{"formula": "AlBiSe", "case": "two-dimensional structure", "xc": "PBEsol", "electron affinity [eV]": 3.26}
{"formula": "(010) Y₃Sc₂InN₆ surface", "sg": "Cmmm", "case": "14.2 Å thick film", "xc": "HSE06", "electron affinity [eV]": 2.52}
{"formula": "LuOBr", "sg": "R3̄m", "case": "two-dimensional structure, 1 ML", "xc": "optB88-vdW", "electron affinity [eV]": 3.69}
{"formula": "(100) SrSeO₃ surface", "sg": "Pnma", "case": "6.2 Å thick film", "xc": "LDA", "electron affinity [eV]": 1.45}
{"formula": "SrO2", "case": "(100) film, about 10 Å thick", "xc": "PBEsol", "electron affinity [eV]": 1.52}
{"formula": "(112̄0) NaBC surface", "sg": "P6₃/mmc", "case": "5.6 Å thick film", "xc": "PBEsol", "electron affinity [eV]": 1.99}
{"formula": "La2Ni2AsP", "sg": "P-6m2", "case": "(11-20) surface, 4.1 Å film", "xc": "r²SCAN", "electron affinity [eV]": 2.98}
{"formula": "(001) Cu₃Nb₂O₈ surface", "sg": "P1̄", "case": "5.8 Å thick film", "xc": "r2SCAN+D3(BJ)", "remark": "not the ground state", "electron affinity [eV]": 6.11}
{"formula": "(010) BiSb₃Te₆ surface", "sg": "P2₁/m", "case": "8.5 Å thick film", "xc": "HISS", "electron affinity [eV]": 4.21}
{"formula": "(101̄0) AcOH surface", "sg": "R3̄m", "case": "4.8 Å thick film", "xc": "r²SCAN", "electron affinity [eV]": 1.76}
{"formula": "(010) Ca₂ZrSnS₆ surface", "sg": "P2₁/c", "case": "14.0 Å thick film", "xc": "PBE0@PBE", "electron affinity [eV]": 4.58}
{"formula": "(010) YTaN₂O surface", "sg": "Pmc2₁", "case": "10.9 Å thick film", "xc": "vdW-DF-C09", "electron affinity [eV]": 3.03}
{"formula": "Ga2NP", "sg": "Cm", "case": "(010) surface, 7.0 Å film", "xc": "PBEsol", "electron affinity [eV]": 4.25}
{"formula": "K2AgVSe4", "sg": "Fddd", "case": "(100) surface, 5.9 Å film", "xc": "HSE06", "electron affinity [eV]": 3.21}
{"formula": "(112̄0) PbSnTe₂ surface", "sg": "R3̄m", "case": "9.0 Å thick film", "xc": "PBEsol", "electron affinity [eV]": 3.98}
{"formula": "Sn₂PtS₄Se₂", "case": "two-dimensional structure", "xc": "rev-vdW-DF2", "remark": "doubtful", "electron affinity [eV]": 5.03}
{"formula": "SbAsTe₃", "sg": "C2/m", "case": "two-dimensional structure, 1 ML", "xc": "HSE03", "electron affinity [eV]": 4.24}
{"formula": "AlSe", "case": "sheet", "xc": "revTPSS", "electron affinity [eV]": 3.19}
{"formula": "Mo₂SeS₃", "sg": "Pm", "case": "two-dimensional structure, 1 ML", "xc": "r2SCAN+rVV10", "remark": "doubtful", "electron affinity [eV]": 4.34}
{"formula": "(101) BeCu₂I₄ surface", "sg": "I4̄2m", "case": "10.5 Å thick film", "xc": "SG4", "electron affinity [eV]": 2.68}
{"formula": "(100) Li₂CdSiS₄ surface", "sg": "I4̄", "case": "14.0 Å thick film", "xc": "HISS", "electron affinity [eV]": 2.51}
{"formula": "(110) Al₂GeS surface", "sg": "I4̄2d", "case": "7.9 Å thick film", "xc": "LDA", "electron affinity [eV]": 4.30}
{"formula": "(101) Ag₂HgBr₄ surface", "sg": "I4̄2m", "case": "5.4 Å thick film", "xc": "LDA", "electron affinity [eV]": 4.57}
{"formula": "(001) Pb₂SnS₃ surface", "sg": "Pmmn", "case": "11.8 Å thick film", "xc": "HSE06", "electron affinity [eV]": 3.00}
{"formula": "(101) Zn₂SiO₄ surface", "sg": "I4̄2m", "case": "4.0 Å thick film", "xc": "LDA", "electron affinity [eV]": 4.51}
{"formula": "(100) MgAc₂O₄ surface", "sg": "I4/mmm", "case": "5.9 Å thick film", "xc": "r2SCAN+D4", "electron affinity [eV]": 1.69}
{"formula": "(110) CsRb₄Br₅ surface", "sg": "I4/mmm", "case": "10.4 Å thick film", "xc": "mBEEF", "electron affinity [eV]": 1.25}
{"formula": "AlPSe3", "sg": "R3", "case": "sheet, 4 layers", "xc": "vdW-DF3-opt2", "remark": "doubtful", "electron affinity [eV]": 4.19}
{"formula": "GeS", "case": "two-dimensional structure", "xc": "HSE06", "remark": "doubtful", "electron affinity [eV]": 3.77}
{"formula": "(100) Zn₅Se₂Te₃ surface", "sg": "Imm2", "case": "8.3 Å thick film", "xc": "PBEsol", "electron affinity [eV]": 3.54}
{"formula": "(010) NdH₂O₂Cl surface", "sg": "P2₁/m", "case": "5.7 Å thick film", "xc": "PBEsol", "electron affinity [eV]": 4.18}
{"formula": "(112̄0) HgAsP surface", "sg": "P3m1", "case": "7.0 Å thick film", "xc": "HISS", "electron affinity [eV]": 4.62}